Simulation summary

The removal of one surface atom as SiCl2(g) on silicon (100) surface, initially bare with p(2×2) buckled dimers, with 5.1 × 10¹⁴ Cl atoms/cm² adsorbed (cell area 1.18 nm²) was studied in r2SCAN+rVV10 (remark: not checked against measurements; an upper bound), where its removal energy of the most easily removed site found, with surface species providing any ligands equals 5.45 eV.